First-principles data

Q: What does GGA-PBEsol give for the band of the bend of CH bonded to two C and Hf (the 2nd highest in wavenumber of 5 such; 2 modes per cell) at the reacting site after the step O-Hf(C5H5)2Cl* + H2O → O-Hf(C5H5)2(OH)* + HCl (earlier: HfCp2Cl2 binds at O-H and loses Cl as HCl) on α-cristobalite SiO2(101) with 4.9 single silanols per nm² (1.6 nm² cell) (remark: not checked against measurements; another conformer than in r2SCAN+rVV10; the product may have lower forms)?
A: The IR band intensity per simulation cell (electric field along the surface normal) is 0.0 km/mol.